amorphous oxide of In and Zn in the atomic ratio 5:1, O atom (bonded to 4 In at 2.12 to 2.27 Å), quenched, defect-free, sample ID 2
functional: r2SCAN with semicore states
remark: such values missed their lab check; a learned potential made the glass
¹⁷O C_Q: -2.15 MHz

the hcp Ru(0001) / 7.1 N atoms per nm² / fcc Rh(111) junction, listed from the bottom up, strained by up to 0.3%, close-packed rows parallel
functional: LAK + Landauer transport
remark: the same calculation in r2SCAN missed its lab check on sharp joins of pure metals; an idealized interface
areal resistance: 0.889 fΩ m²
mean electron reflection probability for incidence from the lower Ru: 58.7 %
1 − T̄ for electrons incident from the upper Rh (T̄ = mean transmission probability): 67.8 %
ballistic Landauer conductance per unit area: 0.7121 ×10¹⁵ S/m²

the gas-phase dissociation RuI2(CO)4 → RuI2(CO)3 + CO
functional: ωB97M-V//ωB97X-D3(BJ)
remark: not checked against measurements
dissociation energy at 0 K: 1.29 eV

Ru(0001), with a quarter layer of O in hcp hollows (2×2), surface Ru atom (bonded to 9 Ru; 1.2 Å below the surface's top heavy atom; one of 4 alike)
functional: r2SCAN+rVV10
length of the shortest ruthenium–ruthenium bond: 2.55 Å
longest Ru–Ru bond length: 2.70 Å

reaction Sb(SH)2(g) + e⁻ → Sb(SH)⁻(g) + SH(g)
functional: B2GP-PLYP-D3(BJ)//ωB97X-D3(BJ)
remark: not checked against measurements
thermodynamic energy threshold E_thr at 0 K: 1.05 eV

4H-carborundum, Hg dopant on a Si site, h configuration on the Si sublattice, M(q = -1) = 1 μ_B, M(q = -2) = 0 μ_B
functional: DFT (r2SCAN)
remark: this method missed its lab check
transition level ε(-/2-) measured from the VBM: 1.28 eV
transition level ε(-/2-) measured down from the CBM: 1.32 eV

gas-phase reaction BaCp2 + H2O → BaCp(OH) + CpH
functional: transition-state theory on r2SCAN-D4//PBE0-D3(BJ)
remark: not checked against measurements; the saddle lies below the separated products; the barrier from the reactants' complex may be much higher
common logarithm of the pseudo-unimolecular rate constant in s⁻¹ at 200 °C with the co-reactant at 100 Pa: 1.5
common logarithm of the pseudo-unimolecular rate constant in s⁻¹ at 300 °C with the co-reactant at 100 Pa: 1.7
common logarithm of the pseudo-unimolecular rate constant in s⁻¹ at 400 °C with the co-reactant at 100 Pa: 1.8

the reaction Ir(CH2CHCH2)3(g) + AlCl3(g) + 3 H2(g) → IrAl(s) + 9/2 C2H4(g) + 3 HCl(g)
functional: optB88-vdW//rev-vdW-DF2
remark: this method missed its lab check, putting depositions too far uphill
ΔE_elec of reaction: 1.12 eV
free energy change of the reaction at 200 °C, 1 bar of each gas: -0.95 eV
free energy change of the reaction at 300 °C, 1 bar of each gas: -1.39 eV
free energy change of the reaction at 400 °C, 1 bar of each gas: -1.83 eV

the reaction Mo(NH2)Cl4* + H* → Mo(NH2)Cl3* + HCl* on Mo/N-terminated β-Mo2N(001)
functional: harmonic transition-state theory on RPBE//rev-vdW-DF2
remark: only an estimate, as no saddle converged
common logarithm of the rate constant of the forward reaction in s⁻¹ per site, at 200 °C and unit coverages: -3.9
common logarithm of the rate constant of the forward reaction in s⁻¹ per site, at 300 °C and unit coverages: -0.8
common logarithm of the rate constant of the forward reaction in s⁻¹ per site, at 400 °C and unit coverages: 1.4
log10 of the backward rate constant in site⁻¹ s⁻¹ at 300 °C and unit coverages: 9.2

a free-standing (100) film of 6 cation layers cut from brookite (Pbca) TiO2, indexed on a 9.2 × 5.4 × 5.1 Å cell, with 3 H2O taken up on each face per 28 Å² cell
functional: HSE06 on r2SCAN+rVV10 geometries
remark: not checked against measurements; some molecules are loosely bound and turn easily; sensitive to the arrangement of H; the k-mesh can miss a band edge
IP (average of both sides): 7.67 eV
electron affinity averaged over both surfaces: 3.83 eV
calculated bandgap energy (counting any surface states): 3.85 eV

TiSi2 (titanium disilicide) (Fddd, no. 70), chromium on the titanium sublattice at the (001) stacking fault, displacement vector 1/4[110], lattice parameters b < a < c
functional: PBEsol on r2SCAN geometries
remark: not checked against measurements
segregation energy at the site closest to the fault plane (negative = bound): -0.042 eV
segregation energy at the lowest-energy site near the fault (negative = bound): -0.056 eV

wurtzite GaN co-doped with Mg (12.5% of cation sites) and Mo (4.17% of cation sites), 0 GPa, Ga40Mg6Mo2N48 quasirandom supercell, single configuration
functional: r2SCAN+rVV10
N effective coordination number: 3.9
mean N bond length: 1.951 Å

rock salt AlN with Mg on 8.33% of the cation sites and Ti on 8.33% of the cation sites, stress-free, one quasi-random Al40Mg4Ti4N48 cell
functional: HSE06 on r2SCAN+rVV10 geometries
remark: the same calculation in r2SCAN+rVV10 missed its lab check
relative energy with respect to the wurtzite phase: 186.3 meV per formula unit

a 3-atom Co cluster on Ir(111), lowest flat-lying form
functional: r2SCAN+rVV10
min. d(Co–Co), intracluster: 2.49 Å
shortest distance to a surface Ir atom: 2.44 Å
net atomic charge summed over the cluster, Bader method: 1.07 e
Hirshfeld-partitioned net spin moment on the supported cluster: 6.6 Bohr magnetons
cluster–support adhesion energy, E_adh (gas-phase cluster fixed in the adsorbed geometry as reference, positive for binding): 8.77 eV

Ti3O (P-31c, no. 163), structure optimized with r2SCAN
functional: r2SCAN + Boltzmann transport with a constant relaxation time
remark: this method missed its lab check on Hall coefficients for a constant mean free path; the mean Hall coefficient's sign depends on the scattering that is assumed; so anisotropic that a polycrystal's value can lie far from the mean
ordinary Hall coefficient R_0 at 295 K in a weak field parallel to a (negative for electron-like carriers): -5.85 ×10⁻¹⁰ m³/C
low-field ordinary Hall coefficient R_H at 295 K for B ∥ c: 11.1 ×10⁻¹⁰ m³/C
direction-averaged ordinary low-field Hall coefficient R_H at 295 K (negative for electrons): -0.199 ×10⁻¹⁰ m³/C

Si-terminated CoSi2(111) slab with Ga substituted at one Si site 4.5 Å below the surface
functional: r2SCAN+rVV10 on rescaled rev-vdW-DF2 geometries
remark: the same calculation in rev-vdW-DF2 missed its lab check on pure metals; the thin clean slab is slightly more stable with its upper planes slid
Ga-on-Si defect formation energy E_f (chemical potentials: gas-phase GaH3 − 3/2 H2 for Ga, elemental solid for Si): -0.82 eV
E_segr from a like site at 6.1 Å depth to this site (negative if exothermic): 0.00 eV